Q: What does r²SCAN+rVV10 give for Sn5O6 [P21/c]?
A: The atomic volume is 17.2 Å³ per atom.

Task: estimate the DFT-r2SCAN result for the GeW2O8 (011) surface [P2/c].
Answer: ionization potential (IP) 9.16 eV

Q: What does a learned potential, on slabs that it relaxed and DFT didn't give for Cu2HgSnS4 [I-42m] (face: (0 0 1))?
A: The mean surface energy γ of the equilibrium morphology (slabs relaxed by ML force field, not by DFT) is 0.54 J/m^2, the percentage area of the dominant form in the equilibrium habit, from slabs optimised with a machine-learned interatomic potential and not DFT is 46 %, the flatness of the Wulff construction from slabs optimized with a machine-learned interatomic potential and not with DFT is 1.42, the elongation of the Wulff polyhedron based on surface slabs relaxed by a machine-learned force field instead of DFT is 1, the sphericity Ψ of the Wulff construction from slabs optimized with a machine-learned interatomic potential and not with DFT is 0.91 and the area fraction of {001} facets in the Wulff shape (MLIP-relaxed slabs, no DFT relaxation) is 30.6 %.

Task: estimate the DFT-r2SCAN result for Ni5Cu4 [P-3m1].
Answer: bulk modulus B_0 192 GPa

Q: What does G0W0 from r²SCAN give for Ga2MoO6 [P42/mnm]?
A: The computed E_g (G0W0) is 2.04 eV.

Q: What does DFT-r2SCAN give for Ti8O13 [R-3] (remark: no self-trapped carrier was found)?
A: The electron self-trapping energy is 0.00 eV and the electron self-trapping energy at a metal or metalloid site is 0.00 eV.

Task: estimate the r²SCAN+rVV10 result for V_Se^{×} in 3R-NbSe2 (Se-rich growth conditions).
Answer: defect formation energy 2.62 eV

Task: estimate the DFT-r2SCAN result for Bi8Al7Cr(BO3)16 [P1].
Answer: shear modulus 20 GPa and E-modulus 49 GPa

Q: What does DFT-HSE06 give for CoScTe [F-43m]?
A: The computed minimum direct energy gap is 1.74 eV and the computed band-gap energy (incl. SOC) is 1.26 eV.

Task: estimate the DFT-r2SCAN result for the (001) surface of ZrVAl [I4/mmm].
Answer: vacuum work function 3.43 eV

Q: What does r²SCAN+rVV10 give for the NaZn2F5 (011) surface [Cmcm]?
A: The E_surf is 0.66 J/m^2.

Q: What does DFT-r2SCAN give for ordered Hg0.2Cd0.8Te [R3m]?
A: The r2SCAN electronic dielectric constant is 8.69.

Task: estimate the DFT-r2SCAN result for MnNi6As [P4/mmm].
Answer: E_form -0.17 eV/atom

Q: What does DFT-HSE06 give for Ni16Ti7MoO32 [P-43m] (remark: the magnetic order is undecided)?
A: The largest atomic magnetic moment is 1.71 Bohr magnetons, the magnetic polarization J is 0.60 T and the magnetic energy difference ΔE = E_other − E_FM (lowest-energy other order) is -23 meV per magnetic atom.

Q: What does G0W0 with spin-orbit coupling give for Ag2MgSiS4 [Pc]?
A: The computed energy gap is 3.42 eV.

Task: estimate the r²SCANh result for PbZn7(O2)8 [R-3].
Answer: computed energy gap 3.72 eV

Task: estimate the r²SCAN+rVV10 result for Ag2HgSnSe2S2 [C2].
Answer: lowest antisite pair formation energy 0.14 eV

Q: What does DFT-r2SCAN give for Ba8Ta7O24 [P3m1]?
A: The shear modulus is 62 GPa and the E-modulus is 160 GPa.

Q: What does DD-r²SCANH with spin-orbit coupling give for 1T-HfSe2 [P-3m1]?
A: The smallest vertical gap relative to the band gap E_g, both from DD-r2SCANH is 0.95 eV.

Q: What does DFT-HSE06 give for In3AsS3 [Cm]?
A: The computed minimum direct energy gap is 1.27 eV and the computed band-gap energy (incl. SOC) is 1.17 eV.

Task: estimate the DFT-r2SCAN result for Ce2Ni3Si5 [Ibam].
Answer: largest atomic magnetic moment 0.73 Bohr magnetons, magnetic polarization J 0.00 T, spin polarization ratio at the Fermi energy (absolute value) 0.00 % and magnetic energy difference ΔE = E_other − E_FM (lowest-energy other order) -11 meV per magnetic atom

Q: What does DFT-r2SCAN give for Mn4Sb3Te [P-6m2] (remark: the magnetic order is undecided)?
A: The net spin moment is 0.00 Bohr magnetons per atom.

Task: estimate the optB86b-vdW result for LaSbOSe2 [P21/m].
Answer: E_form -1.76 eV/atom

Task: estimate the DFT-PBEsol result for the (331) surface of Ni2TiSn [Fm-3m] (no spin).
Answer: E_surf 1.78 J/m^2